First-principles data

| compound | case | method | remark | electrostatic potential step at -2 V/nm [mV] | electrostatic potential step at -1 V/nm [mV] | electrostatic potential step at -0.4 V/nm [mV] | electrostatic potential step at 0 V/nm [mV] | electrostatic potential step at 0.4 V/nm [mV] | electrostatic potential step at 1 V/nm [mV] |
|---|---|---|---|---|---|---|---|---|---|
| 3-layer stack of H-MoTe2 in AbA BcB CaC stacking | stacking listed bottom to top, anions in uppercase, under an out-of-plane electric field D/ε0, positive pointing up, fixed atomic positions, step = top minus bottom vacuum potential, excluding the drop of the applied field itself | rev-vdW-DF2 | not checked against measurements | -3955.7 | -2036.0 | -884.8 | -117.1 | 650.6 | 1801.7 |
| 3-layer WS$_2$ with AbA CaC AbA stacking | stacking listed bottom to top, anions in uppercase, under an out-of-plane electric field D/ε0, positive pointing up, fixed atomic positions, step = top minus bottom vacuum potential, excluding the drop of the applied field itself | r2SCAN+rVV10 | not checked against measurements | -3059.1 | -1529.4 | -611.8 | 0.0 | 611.8 | 1529.4 |
| 3-layer stack of BN in Ab Bc Ca stacking | stacking listed bottom to top, anions in uppercase, under an out-of-plane electric field D/ε0, positive pointing up, fixed atomic positions, step = top minus bottom vacuum potential, excluding the drop of the applied field itself | rev-vdW-DF2 | not checked against measurements | -981.3 | -353.7 | 22.8 | 274.0 | 525.3 | 902.4 |
| a 4-layer stack of MoS2 in AbA BcB AbA BcB stacking | sites lettered from the bottom, anions in capitals, in an applied vertical field D/ε0, positive upward, atoms held fixed, steps are vacuum above minus below, without the applied field's own drop | r2SCAN+rVV10 | not checked against measurements | -4167.5 | -2111.2 | -876.9 | -54.4 | 768.2 | 2001.7 |